DFT results

Calculations on Ba₂NiPdO₆ [P3m1] with DFT-PBEsol yield a crystallographic density Dx of 6.435 g/cm3, an average distance from each atom to its closest neighbor of 2.072 Å, a length of lattice vector a of 5.612 Å, a length of lattice vector c of 5.070 Å, an avg. distance from Ni to its 6 NNs of 1.885 Å and an avg. distance from Pd to its 6 NNs of 1.996 Å.
With DFT (r2SCAN), we obtain for Na₂SnTeO₆ [R3] a crystallographic density Dx of 4.956 g/cm3, an average distance from each atom to its closest neighbor of 2.026 Å, a length of lattice vector a of 5.342 Å, a length of lattice vector c of 15.80 Å and a mean bond length between the Na site and its 6 nearest neighbours of 2.424 Å.
In the lab, MgS (Fm-3m) shows a density of 2.68 g/cm³ (pycnometry). With DFT (r2SCAN), we obtain for magnesium sulfide [P6₃mc] a crystallographic density Dx of 2.072 g/cm3, an average distance from each atom to its closest neighbor of 2.447 Å, a length of lattice vector a of 4.004 Å, a length of lattice vector c of 19.51 Å and a shortest Mg–X distance (X any atom) of 2.444 Å.
Calculations on BiTiO₃ [R3̄c] with DFT (r2SCAN) yield a crystallographic density Dx of 8.401 g/cm3, an average distance from each atom to its closest neighbor of 2.094 Å, a length of lattice vector a of 5.725 Å, a length of lattice vector c of 12.74 Å and a mean bond length between the Ti site and its 6 nearest neighbours of 2.021 Å.